- Cs3In5Ga4 [I-4m2]: an optimally tuned hybrid (PBE-based) tuned percentage of short-range HF exchange 14.5 %, quadratic spread of the Wannier function used to tune the functional 7.01 Å²
- NbN2 [Immm]: r2SCAN meta-GGA crystal density 5.20 g/cm^3, energy relative to competing phases 273 meV atom⁻¹, cohesive energy (E_coh) 6.02 eV/atom, DOS(EF) 0.04 per eV per atom
- RbLi(NO3)2 [I-42d]: evGW0 from r2SCAN smallest direct gap from eigenvalue self-consistent GW0 8.71 eV
- Ti3Mn5Al [P63/mcm]: DFT (PBEsol) bulk modulus B0 209 GPa
- FeRhAl2 [P4/mmm]: r2SCAN meta-GGA bulk modulus B0 161 GPa
- BiRuO5 [P-1]: r2SCAN+rVV10 volume per atom 13.3 Å3/atom
- Sc3Sn4B [P2/c]: PET-MAD, harmonic, on a structure that the potential relaxed and DFT didn't MLIP-predicted lowest ω_opt(Γ) (< 0 if imaginary) 13 1/cm, MLIP highest zone-center phonon frequency without the non-analytical correction 836 1/cm, lowest cell-doubling zone-boundary phonon frequency (MLIP, imaginary modes shown as negative) 3 1/cm, frequency of the most unstable phonon mode with a machine-learned interatomic potential (negative, or 0 if all modes are stable) 0 1/cm, upper limit of the phonon spectrum predicted by an ML potential 836 1/cm, average vibrational frequency calculated with a machine-learned force field 189 1/cm
- AuSiNS [Pna2_1]: r2SCAN+rVV10 magnetic moment 0.00 Bohr magnetons per atom